Simulation summary

Crystal, Case, Method, Si–N distance to the leaving group [Å], Imaginary frequency magnitude [cm⁻¹]
the second transition state in the aqueous cleavage of the Si-N bond of Si(OH)3-NH2 (a cluster model of silicon nitride) by water (helped by acetic acid), "3 further explicit waters, etchant at 1 mol/L, associative path; at this point: Si-N breaks", B3LYP-D4/C-PCM, 2.546, 81